DFT (r2SCAN) run on C3Mo2Nb2 in #12 finished: magnetization M = 0.00 Bohr magnetons per atom
hybrid DFT (HSE06) run on FGeO4Ta in #85 finished: magnetization M = 0.00 Bohr magnetons per atom
r2SCAN+rVV10 run on Br3F5Pt2 in #13 finished: magnetization M = 0.00 Bohr magnetons per atom
hybrid DFT (HSE06) run on Br2P2S3SeZn8 in #81 finished: magnetization M = 0.00 Bohr magnetons per atom
DFT (r2SCAN) run on BiLa3O4Se3 in #38 finished: magnetization M = 0.00 Bohr magnetons per atom
DFT (r2SCAN) run on Al5Co4Mn in #123 finished: magnetization M = 0.00 Bohr magnetons per atom
DFT (r2SCAN) run on Cs3BS3 in P21/c finished: magnetization M = 0.00 Bohr magnetons per atom
r2SCAN+rVV10 run on ordered GaSb0.25As0.75 in #215 finished: magnetization M = 0.00 Bohr magnetons per atom